Calculated properties

compound, case, functional, remark, result
non-crystalline SiO2 carrying 4.1 fluorine atoms per nm² of surface, "Hf atom (bonded to 3 N and 5 C, and to O of the surface) of intact adsorbed HfCp(NMe2)3, areal coverage of 0.69 per square nanometer", HSE06 ΔSCF on r2SCAN+rVV10 geometries, "not checked against measurements; one small patch, and a learned potential made the glass; the surface is metastable, as it has a lower form; less sure for a transition metal in a compound", Hf 4f7/2 XPS chemical shift relative to hafnium bonded to 3 N and 5 C in gaseous cyclopentadienyl tris(dimethylamino)hafnium 1.22 eV
"aminated monoclinic HfO2(001), with 3.8 bridging NH2 and 3.8 bridging OH per nm²", "surface Hf atom (bonded to 6 O and N, and to F of the adsorbate; 1.5 Å below the adsorbate-free surface's top heavy atom) beside intact adsorbed BF3, coverage 0.95 per nm²", r2SCAN ΔSCF on r2SCAN+rVV10 geometries, "its lab check passed, but had no case like this; the surface is metastable, as it has a lower form; less sure for a transition metal in a compound", "Hf 4f7/2 core-level shift with respect to the substrate line 0.38 eV; ΔBE_initial(Hf 4f7/2) vs. substrate peak 0.27 eV; Hf 4f7/2 XPS shift due to final-state effects, measured from the substrate's own peak 0.11 eV"
a-Al2O3 functionalized with OH at 7.2 groups/nm², "Hf atom (bonded to 4 O, and to 2 O of the surface) of intact adsorbed Hf(OtBu)4, areal coverage of 0.45 per square nanometer", PBEsol ΔSCF on r2SCAN+rVV10 geometries, "not checked against measurements; one small patch, and a learned potential made the glass; the surface is metastable, as it has a lower form; partly dissociated, with a bond stretched by over 18%; a bond of the surface opens; less sure for a transition metal in a compound", core-level Hf 4f7/2 binding-energy shift (relative to Hf bonded to 4 O in gaseous Hf(OtBu)4) 0.37 eV